Task: estimate the DFT-PBEsol result for Rb2PdH6 (space group Fm-3m) (-0.8% uniaxial strain along [110]).
Answer: volume per atom 16.7 Å3/atom

Q: What does DFT (r2SCAN) give for Cd3MgSe4 (space group I-42m)?
A: The volume per atom is 28.2 Å3/atom.

Task: estimate the r²SCAN+SOC result for LaLi5F8 (space group No. 119).
Answer: volume per atom 11.0 Å3/atom

Q: What does HSE12 give for Ag2HgSe4 (space group No. 88)?
A: The volume per atom is 24.5 Å3/atom.